InLa2 (Pnma, #62), (001)-oriented surface, 19.5 Å film by r2SCAN (remark: doubtful: it includes the strain energy of another functional's geometry) → surface energy 0.9 J/m²
Co2Ga2Sn (P-3m1), (0001) surface, 9.7 Å film by LDA (remark: doubtful: it includes the strain energy of another functional's geometry) → surface energy 1.7 J/m²